Simulation summary

AtCl3 [#36] by r2SCAN+rVV10 shifted to the HSE06 gap → zero-frequency electronic refractive index 2.22, high-frequency dielectric constant ε∞ 4.92, n(589 nm) 2.38, double refraction at long wavelengths 0.772, birefringence (λ = 589 nm) 0.916, absorption threshold for vertical transitions at α = 1 μm⁻¹ 2.67 eV
Sc3ZnAl3 [#44] by r²SCAN → average QTAIM atomic volume of Sc 13.2 Å3, average QTAIM atomic volume of Zn 24.2 Å3, average QTAIM atomic volume of Al 23.2 Å3
Ca3Zn4 [#63] by r²SCAN → smallest zinc–zinc separation d_min 2.58 Å, nearest-neighbour Ca–Zn distance 3.07 Å
Ti5GaSn3 [#193], 119Sn Mössbauer resonance by r²SCAN → isomeric shift of Sn referred to CaSnO3 or SnO2 1.69 mm/s
Ca2Ag3Zn2 [#12] by r²SCAN → per-atom electron population of the occupied Ag(4d) states 9.9, barycentre of the filled part of the Ag 4d band referenced to the Fermi energy -5.05 eV, per-atom electron population of the occupied Zn(3d) states 10, barycentre of the filled part of the Zn 3d band referenced to the Fermi energy -7.61 eV
YbGa6 [#125] by r²SCAN → smallest gallium–gallium separation d_min 2.41 Å, nearest-neighbour Yb–Ga distance 3.21 Å
EuTc(PO4)2 [C2/m] by r²SCAN → EFG tensor eigenvalue Vzz for Eu -16.9 ×10²¹ V/m², η of the EFG at Eu 0.68, magnitude of e²qQ/h at the Eu site 370 MHz, highest pure quadrupole resonance frequency of europium 103 MHz, EFG tensor eigenvalue Vzz for Tc -5.44 ×10²¹ V/m², η of the EFG at Tc 0.05
Ba4Bi3O11 [Amm2] by r²SCAN → EFG tensor eigenvalue Vzz for Ba -11.2 ×10²¹ V/m², η of the EFG at Ba 0.39, magnitude of e²qQ/h at the Ba site 64.0 MHz, highest pure quadrupole resonance frequency of barium 32.8 MHz